Calculated properties

optB88-vdW gives monoclinic B6N3As2P (Cm) (remark: doubtful: it includes the strain energy of another functional's geometry) a B2NP–B2NAs mixing energy (Cm endmembers as reference) of -7.157 meV per atom.
GFN1-xTB (tight binding) predicts that monoclinic B6N3AsP2 (Cm) (remark: doubtful: the cell and its end members may not have kept one structure) has a B2NP–B2NAs mixing energy (Cm endmembers as reference) of -0.274 meV per atom.